Calculated properties

| crystal | case | theory | remark | result |
|---|---|---|---|---|
| amorphous In-Ga-Zn oxide (In:Ga:Zn = 3:1:2) | O atom (bonded to 2 In and 1 Ga; 2.32 Å from the defect) at an O vacancy (charge +2; the missing O was bonded to 1 In, 2 Ga and 1 Zn; nearest metals Zn at 2.0 Å, In at 2.1 Å, Ga at 2.2 Å, Ga at 2.3 Å and In at 3.7 Å) | r²SCAN | such values missed their lab check; a learned potential made the glass; includes a lasting rearrangement of the glass | ¹⁷O NMR quadrupolar coupling parameter C_Q -4.22 MHz; EFG asymmetry parameter η 0.61 |
| aqueous Si–Si bond cleavage in Si(SiH<sub>3</sub>)<sub>2</sub>(OH)-SiH<sub>3</sub> (a cluster model of silicon) by H2O with the assistance of H<sub>3</sub>PO<sub>4</sub> | direct mechanism with no adduct intermediate, 3 additional explicit waters, etchant concentration 1 mol/L | PBE0-D3(BJ)/SMD//B3LYP-D4 | this method missed its lab check | free energy of activation ΔG<sub>act</sub> (25 °C, max. rise from reactants or any prior minimum) 120.1 kJ mol⁻¹; log10 of the pseudo-first-order Eyring rate constant per bond in s⁻¹ at 25 °C and 1 mol/L etchant -8.3 |
| wurtzite-structure AlN with 6.25% cation-site occupancy by zirconium and 2.08% charge-compensating metal-site vacancies | (0001) layer biaxially strained by 0%, one quasi-random Al<sub>44</sub>Zr<sub>3</sub>N<sub>48</sub> structure, one polar domain | r2SCAN+rVV10 | this method missed its lab check | d<sub>33</sub>,eff of a clamped film along the film normal 6.53 pm/V |
| a-InGaZnO (In:Ga:Zn = 1:1:4) | O atom (bonded to 1 In and 2 Zn; 3.69 Å from the defect) at interstitial H (charge -1; as a hydroxyl; nearest metals Zn at 2.4 Å, Zn at 2.4 Å, Ga at 3.1 Å, In at 3.4 Å and Ga at 3.4 Å) | r²SCAN | such values missed their lab check; a learned potential made the glass; metals trap two of the electrons, and in HSE06 such forms are almost never as stable as charge +1 | ¹⁷O NMR quadrupolar coupling parameter C_Q 4.72 MHz; EFG asymmetry parameter η 0.57 |
| interstitial H in amorphous In-Ga-Zn oxide (In:Ga:Zn = 1:2:1) | mean over sites | HSE06 (relaxed in HSE06) + transition-state theory with r2SCAN prefactors | a learned potential made the glass; not checked against measurements | lg(k/s⁻¹) of the lowest-barrier H⁺ hop to a different O at 100 °C, charge state +1 3.4; lg(k/s⁻¹) of the lowest-barrier H⁺ hop to a different O at 250 °C, charge state +1 6.1; lg(k/s⁻¹) of the lowest-barrier H⁺ hop to a different O at 400 °C, charge state +1 7.5 |
| Ir(111), with a quarter layer of O in fcc hollows (2×2) | N atom (bonded to 2 C and Sn; one of 2 alike) of intact adsorbed Sn(NMe2)4, coverage 0.98 per nm² | r2SCAN ΔSCF on r2SCAN+rVV10 geometries | not checked against measurements; partly dissociated, with a bond stretched by over 18% | N 1s binding energy shift with respect to N bound to 2 C and one Sn in gas-phase TDMASn after adding the work function of the adsorbate-free surface -0.43 eV; ΔE<sub>initial</sub>(N 1s) relative to N bonded to 2 C and Sn in Sn(NMe₂)₄(g), after adding the work function Φ of the adsorbate-free surface 1.28 eV; final-state (screening) part of the N 1s shift (relative to N bonded to 2 C and Sn in gaseous Sn(NMe2)4, after adding the adsorbate-free surface's work function) -1.71 eV |
| Ga<sub>0.75</sub>Sc<sub>0.25</sub>N (wurtzite), In content 8.33% of cation sites | σ = 0, single SQS configuration, Ga<sub>32</sub>Sc<sub>12</sub>In<sub>4</sub>N<sub>48</sub> | HSE06 on r2SCAN+rVV10 geometries | this method missed its lab check | calculated band gap (counting any defect levels) 3.33 eV |
| amorphous Si<sub>3</sub>N<sub>4</sub> functionalized with fluorine at 4.3 atoms/nm² and NH at 4.3 groups/nm² | reaction N-H* + RuO4 → N-RuO3(OH)*, at a gas pressure of 10 Pa, in a 1.16 nm² simulation cell | transition-state theory on r2SCAN+rVV10 | this method missed its lab check on sticking probabilities; a lower path may exist; its edge-sharing tetrahedra may be unusually reactive; one patch of a glass that a learned potential made; the slab has a lower form; with estimated vibrations | log10 A (s⁻¹), reaction from the adsorbed state, 250 °C 11.1; log10[k(250 °C)/s⁻¹] for the adsorbed precursor state reacting -6.5 |
| clean tungsten (110) surface | reaction MoF6 → MoF5* + F* at a full inhibitor layer of trimethoxy(propyl)silane (bound by Si(nPr)(OMe)3 → SiC5H13O2* + CH2O* + ½ H2; 2.0 per nm²), less one molecule per cell,, at a gas pressure of 10 Pa, in a 1.48 nm² simulation cell | transition-state theory on optB88-vdW//r2SCAN+rVV10 | not checked against measurements; from a constrained structure, not a true saddle; other bonds change too; the reference layer relaxed to a lower form; with estimated vibrations | log10 of net reaction events per site per second at 250 °C, disregarding competing reactions 4.2; log10 of net reaction events per site per second at 400 °C, disregarding competing reactions 4.1; log10 of net reaction events per site per second at 550 °C, disregarding competing reactions 4.1 |
| sinoite (disilicon dinitride oxide) | oxygen antisite on the nitrogen site complexed with the silicon vacancy, charge -2, spin 1/2, about C1 symmetry, nucleus: Si with 2 O at 1.65 to 1.67 Å and 2 N at 1.66 to 1.75 Å, part of the defect, 1.66 Å from the atom with the most spin | DD-PBE0 on HSE06 geometries | - | Voronoi spin population of the atom 0.010 electrons |
| Si on W's site in free-standing monolayer WSi2N4 | - | r2SCAN+rVV10 | - | equilibrium charge state at midgap -1 e |
| (0001)-oriented α-Al<sub>2</sub>O<sub>3</sub> with its surface hydroxylated to 15.3 bridging OH per nm² | F atom (bonded to C; one of 3 alike) of intact adsorbed CF3COOH, surface concentration Γ = 0.73 nm⁻² | PBEsol ΔSCF on r2SCAN+rVV10 geometries | not checked against measurements; partly dissociated, with a bond stretched by over 18% | F 1s CLS vs. C-bonded F in gas-phase CF<sub>3</sub>COOH -1.94 eV |